{"formula": "SnSi9", "sg": "No. 160", "xc": "HSE06", "formation energy [eV/atom]": 0.07}
{"formula": "MoNbCSn", "sg": "No. 164", "xc": "HSE06", "remark": "doubtful: it includes the strain energy of another functional's geometry", "formation energy [eV/atom]": -0.26}